InPS2 (space group R-3m) / AM05 / near-Fermi-level density of states (DOS, window half-width ≈ 0.2 eV) 0.238 states/eV per atom / mean Fermi velocity ⟨vF⟩ 6.639 10⁵ m/s
RbCrSe2O8 (space group P-3), spins parallel / GGA-PBEsol / largest local spin magnetic moment μ_spin 2.709 μB
CuCoNiSn2 (space group P3m1) / MACE-MPA-0 (machine-learned potential) (remark: without LO-TO splitting) / maximum zone-center phonon frequency (no LO-TO splitting) 252 cm^-1
Ba5SrTi4O14 (space group Amm2), at 4.5 GPa / HSE / calculated minimum vertical band gap 3.448 eV